Calculated properties

Crystal; Symmetry; System; Method; Remark; Result
NiSi; Pnma; interstitial N, most stable site, N next to 2 Si and 3 Ni; r2SCAN meta-GGA; rough, from a coarse k-mesh; relaxation volume 8.9 Å³
intermediate in the aqueous oxidation of the Ge-Si bond of GeH(SiH3)(OH)-SiH3 (a cluster model of SiGe) by HO2⁻; -; "3 further explicit waters, etchant at 1 mol/L, multistep oxidation; at this point: with the bond whole"; ωB97M-V/SMD//B3LYP-D4; -; "Ge-Si Wiberg bond order (bond to the leaving group) 0.92; intrinsic atomic orbital charge on the central Ge 0.42 e; intrinsic atomic orbital charge on the leaving Si 0.55 e"
B–O bond cleavage in B(OH)2-OSi(OH)3 (a borosilicate glass cluster model) by NH3 in aqueous solution; -; 1 M etchant, 3 more waters treated explicitly, associative channel; PBE0-D3(BJ)/SMD//B3LYP-D4; this method missed its lab check; "Gibbs energy of the reactant complex relative to the separated reactants (25 °C) 13.8 kJ/mol; Gibbs energy of the first transition state relative to the separated reactants (B-N forms, 25 °C) 40.5 kJ/mol; Gibbs energy of the first intermediate relative to the separated reactants (adduct, 25 °C) 3.5 kJ/mol; Gibbs energy of the second transition state relative to the separated reactants (3 H transfers, 25 °C) 76.2 kJ/mol; Gibbs energy of the second intermediate relative to the separated reactants (adduct, 25 °C) 77.5 kJ/mol; Gibbs energy of the third transition state relative to the separated reactants (B-O breaks, 25 °C) 90.9 kJ/mol"
diamond cubic elemental silicon; No. 227; As–C complex (As_Si–C_i), charge 0, spin 1/2, about Cs symmetry, nucleus: Si with 4 Si at 2.35 to 2.36 Å, 5.38 Å from the atom with the most spin, mean of 2 alike; PBEsol on HSE06 geometries; "sensitive to the k-mesh; the isotropic part lacks core polarization"; "isotropic ²⁹Si hyperfine coupling a -8.24 MHz; axial ²⁹Si hyperfine coupling b (A∥ = a + 2b) -1.13 MHz"
amorphous SiO2 with 4.1 OH per nm²; -; "etch step (*O)Si(OH)3 + HCOOH(g) → *OH + Si(OCHO)(OH)3(g) (HCOOH breaking the last Si-O back bond; once the site has reacted with 2 H2O), at the Si that starts bonded to O at 1.61, O at 1.61, O at 1.63 and O at 1.65 Å, whose 1.63 Å bond breaks, 1.45 nm² cell"; r²SCAN+rVV10; "one patch of a glass that a learned potential made; one site of one small amorphous model; the surface is metastable, as it has a lower form"; "highest occupied level of the slab (before the step, relative to vacuum) -8.03 eV; lowest unoccupied level of the slab (before the step, relative to vacuum) -1.81 eV; change in the cell's outward dipole (at the transition state, from the surface before the step) 0.29 e Å"
bilayer of MoSSe (S-Mo-Se from the bottom) on MoSe2 with its upper layer shifted 5/12 of the cell's long diagonal from AbA AcA stacking; -; sites lettered from the bottom, anions in capitals, strained to a common lattice, AbA BaB is at 1/3; r²SCAN+rVV10; not checked against measurements; "energy relative to AbA BaB stacking 9.61 meV per unit cell; interlayer spacing between the facing atomic planes 3.229 Å; electrostatic potential step (vacuum above minus below) 647.6 mV"
bare Ru(10-10) surface; -; reaction aniline → NHPh* + H* (by N-H scission), supercell area of 0.92 nm²; RPBE//r²SCAN+rVV10; "not checked against measurements; its electronic state is in doubt; r2SCAN+rVV10's magnetism here may be an artefact"; reaction energy (from the separated reactants to the adsorbed products, with the surface annealed) -1.24 eV
β-Si3N4(0001) with 6.0 NH2/nm² and 6.0 NH/nm²; -; "band of the N-C stretch of CH3 bonded to N (mixed with the skeletal bend at N bonded to two C and Hf; the highest in wavenumber of 3 such; one mode per cell) at the reacting site after the step N-H* + Hf(NEtMe)4 → N-Hf(NEtMe)3* + HNEtMe, simulation cell of 1.5 nm²"; r²SCAN+rVV10; "not checked against measurements; the product may have lower forms"; infrared intensity (per cell, field normal to the surface) 1.1 km/mol
isolated system of one neutral scandium atom and one neutral antimony atom; -; lowest-lying state found, unrestricted orbitals; scalar-relativistic CCSD(T); unlike r2SCAN's; net number of unpaired spins (1.5 Å apart) 0.00
low-density amorphous InGaZnO4 (4.75 g/cm³); -; "O atom (bonded to 2 Ga and 2 Zn; 2.83 Å from the defect) at an O vacancy holding two H (charge 0; as two H on metals; the missing O was bonded to 1 In, 1 Ga and 1 Zn; nearest metals Ga at 2.0 Å, Zn at 2.2 Å, In at 2.2 Å, Ga at 3.0 Å and Zn at 3.7 Å)"; r2SCAN meta-GGA; "not checked against measurements; a learned potential made the glass; with the core hole its sign may differ"; "initial-state O 1s binding-energy shift (relative to its element's mean in the defect-free film) 0.15 eV; initial-state O 1s binding-energy shift (relative to the same atom without the defect) 0.08 eV"
polar orthorhombic (Pca21) ZrO2; -; (111) layer strained biaxially by -1%, no domain walls, long axis as 1 and polarization direction as 3, fluorite taken as the nonpolar reference; r²SCAN+rVV10; not checked against measurements; "piezoelectric constant e33 -1.87 C/m²; piezoelectric constant e31 -1.44 C/m²; piezoelectric constant e32 -1.95 C/m²; piezoelectric constant e15 -0.21 C/m²; piezoelectric constant e24 0.73 C/m²"
SiO2/Si0.75Ge0.25(001) strained to Si; -; Si dangling bond (backed by two Si and one Ge, a centre of the Pb family) near the interface, 0.9 Å into the Si0.75Ge0.25 from interface 1, total charge 0, reaction: Si• + H2 → Si-H + H; r2SCAN meta-GGA; "one path at one site in one model; the released atom ends up bonded, not free; the same calculation in HSE06 missed its lab check"; "energy of the initial state relative to the neutral dangling bond alone and H2 in the gas 0.07 eV; energy of the transition state relative to the neutral dangling bond alone and H2 in the gas 1.20 eV; reaction energy from separated reactants to separated products 1.23 eV"